TASK gives a C dangling bond back-bonded to three Si atoms near the interface of SiO2 on the polar faces of 4H-SiC (model 3) (depth 0.9 Å in the 4H-SiC, SiO2 on C-face (000-1), interface 2) (remark: one site in one model; the same calculation in HSE06 failed its lab check) a transition level above valence band of 4H-SiC (0/-1) of 1.28 eV.